r²SCAN+rVV10 predicts that a surface O atom (bonded to Si; accepting an H bond from N, accepting an H bond from O; 0.1 Å above the adsorbate-free surface's top heavy atom) beside intact adsorbed HNMe2 on α-quartz SiO2(0001) with 9.7 geminal silanols per nm² (coverage 0.70 per nm²) has an oxygen–silicon bond length of 1.59 angstrom, a H-bond distance as acceptor, measured to the H on the donor O of 1.52 angstrom and a H-bond distance as acceptor, measured to the H on the donor N of 1.31 angstrom.